Simulation summary

formula	space group	case	method	remark	result
ordered Hf0.5Zr0.5O2	P-4m2	-	PBE0@PBE	-	calculated band gap 6.95 eV
HfTaSi2	Pmmm	-	r2SCAN meta-GGA	-	density of states within about 0.2 eV of the Fermi level 0.462 states/eV per atom
Hg4Zn4S5Se3	Cm	+2% uniaxial strain along [100]	WC	-	calculated band gap 0.57 eV
Pb2BiTaO6	Pmm2	-	GGA-PBE	-	calculated band gap 1.28 eV
ordered Ge0.2Si0.8C	I-4	-	GFN1-xTB (tight binding)	-	lowest optical phonon at the zone centre (negative if imaginary) 237.7 cm⁻¹
Ga5AlP5As	Cm	under 0.5 GPa	r2SCAN+rVV10	doubtful	electron effective mass 0.26 m_e
Mg3Cu2O5	R-3m	-	GGA-PBEsol	-	density of states within about 0.2 eV of the Fermi level 0.701 states/eV per atom; spin polarisation near the Fermi level -99.93 %; largest spin moment on one atom 0.601 μB
SnCdSe2	-	free-standing 2D crystal	DFT-LDA	-	hole mass (harmonic mean over directions) 0.648 m_e